DFT results

With r2SCAN+rVV10, we obtain for rhombohedral Na2ScGaBr6 (R3, #146) an electron effective mass in the ab plane of 2.9 m_0 and an effective mass of electrons along the crystallographic c axis of 2.3 m_0.
Calculations on trigonal MnRhIrO6 (P-31c, #163) with r2SCAN+U yield a shear modulus G of 47.9 GPa, a tensile modulus of 124 GPa, a Poisson ratio (ν) of 0.30, a ρ of 7.76 g/cc, an inverse volume compressibility of 102 GPa and an A_U of 2.9.
With r2SCAN+U+rVV10, we obtain for tetragonal K2WBr6 (I4/m, #87) a valence-band hole effective mass within the ab plane of 11 m_0 and a m_h* along c of 13 m_0.
With r²SCAN, we obtain for Hf2Ta2Ir (I4/mmm) a width of the energy range where the principal components of Re ε differ in sign of 0.00 eV and an average interband ε₂ between 800 and 2500 nm of 48.
Calculations on La5CoAg2 (Pbam) with r²SCAN yield a volume per atom of 30.1 Å^3/atom.
Calculations on orthorhombic ScHfPd4Si2 (Amm2, #38) with r²SCAN yield an Im ε_inter at ħω = 0.5 eV of 43, an Im ε_inter at ħω = 0.75 eV of 30, an Im ε_inter at ħω = 1 eV of 21, an Im ε_inter at ħω = 1.25 eV of 20, an Im ε_inter at ħω = 1.5 eV of 21 and an Im ε_inter at ħω = 2 eV of 18.
With r²SCAN, we obtain for HfTi2Rh5 (Pbam) an average Hf Bader charge of 1.67 e, an average Ti Bader charge of 1.52 e and an average Rh Bader charge of -0.94 e.
Calculations on NH4CsF2 (Pnma) with r²SCAN yield a density of states effective mass for electrons of 0.52 m_0, an effective density of states in the conduction band at 300 K of 9.4e+18 cm⁻³, an energy separation between the two lowest conduction bands of 0.65 eV, a m_h* of 9.7 m_0, a m_dh* of 12 m_0 and an effective density of states in the valence band at 300 K of 1e+21 cm⁻³.
With r²SCAN, we obtain for tetragonal NbIr5Al4 (P4/mmm, #123) a K_0 of 259 GPa.
Calculations on orthorhombic EuIr2B2 (Fddd, #70) with r²SCAN yield a Eu spin moment magnitude (with SOC) of 6.66 μB and a total m_s (with SOC) of 6.84 μB per formula unit.
With r2SCAN+rVV10 shifted to the HSE06 gap, we obtain for monoclinic RbTl2IF2 (P2_1/m, #11) a RI at 589 nm (along b) of 2.07, a refractive index n at 34° from [100] (λ = 589 nm) of 2.09 and a refractive index n for 589 nm light polarised at 47° to the c axis of 2.23.
With r²SCAN, we obtain for triclinic RhNb3S6 (P-1, #2) an EFG tensor eigenvalue V_zz for Rh of -2.82 ×10²¹ V/m² and a Rh quadrupolar asymmetry parameter η_Q of 0.82.